{"compound": "O₂–TiSi₂(131) adsorption system (Strukturbericht C54 substrate, Si/Ti termination, Miller indices in the a < b < c setting)", "method": "rev-vdW-DF2", "remark": "some starts fell apart, so it may be short-lived", "minimum adsorbate–surface O–Ti distance [angstrom]": 1.87, "minimum adsorbate–surface O–Si distance [angstrom]": 1.73, "intra-adsorbate O–O bond length [angstrom]": 1.46}
{"compound": "CO on F-capped TiN(111), one full F layer on the next layer's N sites", "system": "adsorbed without dissociation, 1.08/nm²", "method": "r2SCAN+rVV10", "remark": "an idealized termination; a bond of the surface opens", "shortest O-Ti bond length between adsorbate and surface [angstrom]": 2.14, "shortest C-Ti bond length between adsorbate and surface [angstrom]": 1.87, "largest change in C–O bond distance upon adsorption [angstrom]": 0.153}
{"compound": "acetylacetone (enol) adsorbed on bare tetragonal SrTiO3(001), TiO2-ended", "system": "adsorbed without dissociation, 0.83/nm²", "method": "r2SCAN+rVV10", "remark": "the real surface's reconstruction is left out; at best metastable, as a reacted form is lower in r2SCAN+rVV10", "shortest O-Ti bond length between adsorbate and surface [angstrom]": 1.92, "shortest C-O bond length between adsorbate and surface [angstrom]": 1.45}